Simulation summary

corundum (Al$_2$O$_3$), Ge$_\text{Al}$-Ge$_\text{Al}$ complex, charge -1, spin 1/2, about C1 symmetry, nucleus: O with 3 Al at 1.82 to 1.94 Å and 1 Ge at 2.04 Å, 2.04 Å from the atom with the most spin by DD-PBE0 on HSE06 geometries (remark: this charge is never the stable one) → isotropic ¹⁷O hyperfine coupling a -168 MHz, axial ¹⁷O hyperfine coupling b (A∥ = a + 2b) -26.1 MHz, quadrupole coupling eQVzz/h of ¹⁷O 2.21 MHz, net spin on the atom (in its Voronoi cell) 0.157 electrons
beta-Ga2O3 in C2/m, C on O's site next to Mg on Ga's site, charge 0, spin 1/2, on the O site with 3 Ga at a mean 1.91 Å and the Ga site with 6 O at a mean 2.00 Å, about C1 symmetry, nucleus: O with 3 Ga at 1.84 to 1.91 Å, 2.94 Å from the atom with the most spin by DD-PBE0 on HSE06 geometries → isotropic ¹⁷O hyperfine coupling a -20.9 MHz, axial ¹⁷O hyperfine coupling b (A∥ = a + 2b) -4.26 MHz, quadrupole coupling eQVzz/h of ¹⁷O 6.50 MHz, net spin on the atom (in its Voronoi cell) 0.026 electrons
monoclinic HfO2 in P21/c, Al on Hf's site next to interstitial Cu, charge +1, spin 1/2, about C1 symmetry, nucleus: O with 1 Cu at 1.90 Å, 1 Al at 2.13 Å and 2 Hf at 2.18 to 2.25 Å, 1.9 Å from the atom with the most spin by PBEsol on HSE06 geometries → isotropic ¹⁷O hyperfine coupling a -25.4 MHz, axial ¹⁷O hyperfine coupling b (A∥ = a + 2b) -20.7 MHz, quadrupole coupling eQVzz/h of ¹⁷O -3.54 MHz, net spin on the atom (in its Voronoi cell) 0.126 electrons
ordered Hf$_{0.5}$Zr$_{0.5}$O$_2$ in Pc, Y$_\text{Hf}$-H$_\text{i}$ complex, polar orthorhombic phase, Hf and Zr in alternate (001) planes, charge -1, spin 1/2, about C1 symmetry, nucleus: O with 1 Hf at 2.10 Å, 2 Zr at 2.13 to 2.20 Å and 1 Y at 2.38 Å, 2.2 Å from the atom with the most spin by DD-PBE0 on HSE06 geometries (remark: this charge is never the stable one) → isotropic ¹⁷O hyperfine coupling a -8.72 MHz, axial ¹⁷O hyperfine coupling b (A∥ = a + 2b) -5.62 MHz, quadrupole coupling eQVzz/h of ¹⁷O 1.72 MHz, net spin on the atom (in its Voronoi cell) 0.052 electrons
bixbyite In2O3 in Ia-3, Pd on In's site, charge 0, spin 1/2, on the In site with 6 O at a mean 2.18 Å, about Ci symmetry, nucleus: O with 3 In at 2.11 to 2.18 Å and 1 Pd at 2.27 Å, 2.27 Å from the atom with the most spin, mean of 2 alike by r²SCAN on HSE06 geometries (remark: in a test radical the isotropic part was over 25% off the all-electron value) → isotropic ¹⁷O hyperfine coupling a -81.4 MHz, axial ¹⁷O hyperfine coupling b (A∥ = a + 2b) -22.1 MHz
argutite (GeO$_2$), Ga$_\text{Ge}$-Si$_\text{Ge}$ complex, charge +1, spin 1, about Cs symmetry, nucleus: O with 3 Ge at 1.89 to 1.90 Å, 2.64 Å from the atom with the most spin, mean of 2 alike by PBEsol on HSE06 geometries (remark: not a gapped ground state in this method) → isotropic ¹⁷O hyperfine coupling a -1.20 MHz, axial ¹⁷O hyperfine coupling b (A∥ = a + 2b) -3.77 MHz, quadrupole coupling eQVzz/h of ¹⁷O 6.95 MHz, net spin on the atom (in its Voronoi cell) 0.046 electrons
alpha-quartz SiO$_2$, P$_\text{Si}$-S$_\text{O}$ complex, charge 0, spin 1/2, about C1 symmetry, nucleus: O with 1 P at 1.59 Å and 1 Si at 1.63 Å, 1.59 Å from the atom with the most spin by HSE (remark: this charge is never the stable one) → isotropic ¹⁷O hyperfine coupling a -21.0 MHz, axial ¹⁷O hyperfine coupling b (A∥ = a + 2b) -2.25 MHz, quadrupole coupling eQVzz/h of ¹⁷O -7.63 MHz, field-gradient asymmetry η 0.28, net spin on the atom (in its Voronoi cell) 0.014 electrons, net s spin on the atom (in its PAW sphere) 0.002 electrons
anatase TiO$_2$, F$_\text{O}$-Mg$_\text{Ti}$ complex, charge 0, spin 1/2, about C2v symmetry, nucleus: O with 3 Ti at 1.92 to 2.00 Å, 2.7 Å from the atom with the most spin, mean of 4 alike by HSE (remark: this charge is never the stable one) → isotropic ¹⁷O hyperfine coupling a -9.16 MHz, axial ¹⁷O hyperfine coupling b (A∥ = a + 2b) -6.25 MHz, quadrupole coupling eQVzz/h of ¹⁷O -1.20 MHz, field-gradient asymmetry η 0.75, net spin on the atom (in its Voronoi cell) 0.035 electrons, net s spin on the atom (in its PAW sphere) 0.001 electrons
HfSiO$_4$ in I4$_1$/amd, Cu$_\text{Hf}$ defect, charge -2, spin 1/2, about C2v symmetry, nucleus: O with 1 Si at 1.62 Å, 1 Cu at 2.06 Å and 1 Hf at 2.19 Å, 2.06 Å from the atom with the most spin, mean of 2 alike by PBEsol on HSE06 geometries → isotropic ¹⁷O hyperfine coupling a -52.1 MHz, axial ¹⁷O hyperfine coupling b (A∥ = a + 2b) -10.8 MHz, quadrupole coupling eQVzz/h of ¹⁷O 3.57 MHz, net spin on the atom (in its Voronoi cell) 0.066 electrons
monoclinic ZrO$_2$ in P2$_1$/c, Nb$_\text{Zr}$ defect, charge 0, spin 1/2, about C1 symmetry, nucleus: O with 2 Zr at 2.07 to 2.08 Å and 1 Nb at 2.08 Å, 2.08 Å from the atom with the most spin by DD-PBE0 on HSE06 geometries → isotropic ¹⁷O hyperfine coupling a 2.27 MHz, axial ¹⁷O hyperfine coupling b (A∥ = a + 2b) -2.03 MHz, net spin on the atom (in its Voronoi cell) 0.015 electrons
ZnGaInO$_4$ in P2/m, Sn$_\text{Ga}$-Zn$_\text{Ga}$ complex, Ga and Zn ordered in rows, charge +1, spin 1/2, about C1 symmetry, nucleus: O with 2 Ga at 1.90 to 2.15 Å and 2 Zn at 1.97 to 2.02 Å, 2.65 Å from the atom with the most spin by HSE → isotropic ¹⁷O hyperfine coupling a -10.3 MHz, axial ¹⁷O hyperfine coupling b (A∥ = a + 2b) -9.46 MHz, quadrupole coupling eQVzz/h of ¹⁷O -2.65 MHz, field-gradient asymmetry η 0.75, net spin on the atom (in its Voronoi cell) 0.052 electrons, net s spin on the atom (in its PAW sphere) 0.002 electrons
MgO, Zn$_\text{Mg}$ defect, charge +1, spin 1/2, about D2h symmetry, nucleus: O with 5 Mg at 2.09 to 2.11 Å and 1 Zn at 2.13 Å, 2.94 Å from the atom with the most spin, mean of 2 alike by DD-PBE0 on HSE06 geometries → isotropic ¹⁷O hyperfine coupling a 4.65 MHz, axial ¹⁷O hyperfine coupling b (A∥ = a + 2b) -2.54 MHz, quadrupole coupling eQVzz/h of ¹⁷O -1.50 MHz, net spin on the atom (in its Voronoi cell) 0.010 electrons